## L10 PdZn (101) in P4/mmm, no. 123, 4.4 Å film
LDA results
remark: doubtful: it includes the strain energy of another functional's geometry
surface energy σ: 1.57 J/m²

## GeSiO4 (010) in Cmmm, no. 65, 9.3 Å film
MACE-MPA-0 (machine-learned potential) results
surface energy σ: 1.07 J/m²

## Li2TaSbO6 (11-20) in R-3, no. 148, 10.4 Å film
MACE-MPA-0 (machine-learned potential) results
surface energy σ: 1.11 J/m²

## chalcopyrite CuAlS2 in I-42d, (110) surface, 3.8 Å film
MACE-MPA-0 (machine-learned potential) results
surface energy σ: 0.41 J/m²

## Ga2AlP2As in P3m1, (11-20) surface, 3.9 Å film
MACE-MPA-0 (machine-learned potential) results
surface energy σ: 0.65 J/m²

## gallium aluminum nitride (GaAlN2) in Pmc2_1, no. 26, (010) surface, 10.9 Å film
GGA-PBEsol results
surface energy σ: 1.83 J/m²

## InAlBi2 intermetallic in R-3m, no. 166, (11-20) surface, 4.3 Å film
rev-vdW-DF2 results
remark: doubtful: it includes the strain energy of another functional's geometry
surface energy σ: 0.45 J/m²

## Ga3NAs2 in Imm2, (100) surface, 5.7 Å film
GGA-PBE results
surface energy σ: 0.59 J/m²

## rutile VO2 in P42/mnm, (001) surface, 7.0 Å film
PET-OMat-S (machine-learned potential) results
surface energy σ: 1.52 J/m²

## Hf2Al3 in Fdd2, (100) surface, 9.5 Å film
r²SCAN results
surface energy σ: 1.94 J/m²

## CsCl-type VMn (110), 4.1 Å film
GGA-PBEsol results
remark: doubtful: it includes the strain energy of another functional's geometry
surface energy σ: 3.23 J/m²

## β-Ge3N4 (0001) in P6_3/m, no. 176, 7.8 Å film
PBE+D3 results
remark: doubtful: it includes the strain energy of another functional's geometry
surface energy σ: 2.08 J/m²